Calculated properties

Calculations on an interstitial O2 molecule in amorphous In-Ga oxide (In:Ga = 1:5) (at a site beside a void where it rests at charge 0 as a triplet O2 molecule, with O bonded to In at 2.55 Å, and O bonded to no metal, Fermi level at the conduction band minimum, against O2 gas) with r²SCAN (remark: a learned potential made the glass; not checked against measurements, and a related check on crystals missed; without dispersion; one site in one model) yield a formation energy (charge -1) of 0.12 eV and a formation energy (charge -2) of -0.36 eV.